DFT results

cubic gallium(III) antimonide, Ta_Ga, doped with 6.25% tantalum | r2SCAN | calculated width of the largest electronic gap close to E_F 0.447 eV | calculated HOMO-LUMO energy gap ΔE_HL 0.447 eV; vs measured: undoped GaSb (sphalerite, F-43m): band gap 0.72 eV (at Γ)
AuAl (P63/mcm), (0001) surface, 9.5 Å film | r²SCAN+SOC | surface energy γ 1.04 J/m2